First-principles data

Q: What does r2SCAN meta-GGA give for the recoil ejection of Cu from the surface of copper (111) (clean starting surface, added oxygen coverage 9.1 nm⁻²) (outward normal kick, Cu site with 6 Cu-Cu and 2 Cu-O bonds to the surface, 0.75 Å down from the uppermost atom, 0.66 nm² surface cell at 0 K) (remark: this method missed its lab check on differences between elements' cohesive energies)?
A: The unrelaxed removal energy of neutral Cu (all atoms fixed) is 5.61 eV.

Q: What does rev-vdW-DF2 give for the process MoO(NH3)Cl4(a) → MoO(HCl)(NH2)Cl3(a) on a β-Mo2N(001) slab terminated by Mo/N (remark: this method puts whole depositions too far uphill)?
A: The energy change of the surface reaction, each species adsorbed on its own is 1.52 eV.

Q: What does PBEsol on HSE06 geometries give for an Ag-on-Si substitution (Ag_{Si}) in zinc-blende Si0.5Ge0.5 (an ordered alloy, charge 0, spin 1/2, about Cs symmetry, nucleus: Ge with 3 Si at 2.35 to 2.40 Å and 1 Ag at 2.51 Å, 4.02 Å from the atom with the most spin) (remark: not the lowest state that a search found; not HSE06's ground state; may be spin-contaminated; sensitive to the k-mesh)?
A: The N↑ − N↓ in the atom's Voronoi cell is -0.055 electrons.

Q: What does r2SCAN meta-GGA give for an In-on-Ga substitution adjacent to a F-on-N substitution (In_{Ga}–F_{N}) in wurtzite gallium nitride (lowest-energy configuration for each charge state) (remark: not checked against measurements)?
A: The (0/2+) defect level above the top of the valence band is 1.78 eV, the rate of change with pressure of E_T − E_V for the (+2/0) level is -7 meV/GPa and the linear pressure coefficient of E_CBM − ε(+2/0) is 43 meV/GPa.

Task: estimate the HSE06 hybrid DFT result for a Mg-on-Al substitution adjacent to a Ca-on-Al substitution (Mg_{Al}–Ca_{Al}) in alpha-alumina (lowest-energy configuration for each charge state) (remark: the supercell may bias an open shell's anisotropy; not checked against measurements).
Answer: (0/-1) charge transition level above the VBM at -1.5% hydrostatic volume change 1.229 eV, (0/-1) charge transition level above the VBM at +1.5% hydrostatic volume change 1.310 eV, ε(0/-1) − E_VBM at -2% biaxial (001) strain 1.206 eV, ε(0/-1) − E_VBM at +2% biaxial (001) strain 1.154 eV, thermodynamic transition level (0/-1) relative to the valence band maximum, uniaxial stress along [100] giving -1% strain, energetically preferred orientation 1.269 eV and thermodynamic transition level (0/-1) relative to the valence band maximum, uniaxial stress along [100] giving +1% strain, energetically preferred orientation 1.256 eV

Task: estimate the TASK on r2SCAN geometries result for germanium-doped InSb (F-43m) with a dopant concentration of 4.5×10²⁰ atoms/cm³ (3.12% of the antimony replaced) (periodic dopant array, charge state q = 0, cell fixed to the undoped r2SCAN+rVV10 lattice, no SOC) (remark: not checked against measurements).
Answer: ε_v − ε_F for the undoped host with a jellium background at matched hole concentration 0.210 eV

Task: estimate the PBEsol ΔSCF on r2SCAN+rVV10 geometries result for a C atom (in C2H6GaO; bonded to 3 H and C) of the adsorbed product of the step O-GaEt2* + H2O → O-GaEt(OH)* + C2H6 (earlier: GaEt3 binds at O-H and loses Et as C2H6) on hydroxylated bixbyite In2O3(111) substrate with 3.4 × 10¹⁴ bridging OH groups/cm² (coverage 0.56 × 10¹⁴ cm⁻²) (remark: not checked against measurements; the product may have lower forms).
Answer: shift in carbon 1s binding energy from that of carbon bonded to 3 H and one C in gaseous triethylgallium (TEG) -1.33 eV

Task: estimate the r2SCAN + transition-state theory with a kT/h prefactor result for an intact Si-O bond near the interface of nitrided SiO2 on Si(001) (0.9 Å into the amorphous SiO2 from interface 1, total charge 0, reaction: among the atoms of Si-O + H2O, a step that breaks O-H and forms Si-O and O-H) (remark: one path at one site in one model; a more direct path may be much lower; a higher saddle may be missing; the reactants have a lower arrangement; not checked against measurements).
Answer: log10 of the ZPE-corrected forward rate constant in s⁻¹ at 125 °C -12.2 and log10 of the ZPE-corrected forward rate constant in s⁻¹ at 400 °C -1.7

Task: estimate the r2SCAN molecular dynamics result for one impact of a neutral 25 eV H atom on bare Si(100), with buckled dimers (p(2×2)) (incident along the normal, on a line that passes 1.79 Å from Si at the top and 0.84 Å from Si 1.4 Å below the top, slab at 0 K, depths below the host's highest atom, negative above it) (remark: the pseudopotentials make the closest collision's repulsion too low; one trajectory, not a mean).
Answer: projectile depth after 60.9 fs -2.28 angstrom

Task: estimate the r2SCAN+rVV10 result for a rearranged model of free-OH-bearing amorphous SiO2 with HCl adsorbed at an areal density of 1.4 nm⁻² (1.45 nm^2 surface supercell) (remark: a rebuilt layer, which a real surface needn't reach; one patch of a glass that a learned potential made).
Answer: valence band edge of the top half of the slab, referenced to the vacuum level -8.24 eV and vacuum-referenced CBM projected on the upper half of the slab -1.84 eV

Task: estimate the r2SCAN + transition-state theory with a kT/h prefactor result for oxygen vacancy near the interface of silicon (001) with Si4O5N2 (1.3 Å into the Si from interface 2, total charge 0, reaction: Si-Si + H2 → Si-H + H-Si) (remark: one path at one site in one model; not checked against measurements).
Answer: log10 of the ZPE-corrected forward rate constant in s⁻¹ at 125 °C 1.1, log10 of the ZPE-corrected forward rate constant in s⁻¹ at 400 °C 6.1, log10(k_reverse [s⁻¹]) at 125 °C, incl. ZPE -4.1 and log10(k_reverse [s⁻¹]) at 400 °C, incl. ZPE 3.1

Q: What does r2SCAN meta-GGA give for H in an interstitial position adjacent to a Ta-on-Hf substitution (H_{i}–Ta_{Hf}) in monoclinic hafnium oxide [P2_1/c, #14] (total magnetic moment 0 μB for q = +2 and 1 μB for q = +1, metastable configuration at q = +1) (remark: one charge is never the lowest (negative U); the pair isn't bound at some charges; the host also self-traps holes; such barriers missed their lab check, and real ones can be far lower)?
A: The height of the crossing point above the initial-state minimum in the configuration coordinate diagram, hole capture at q = +1 is 2.19 eV.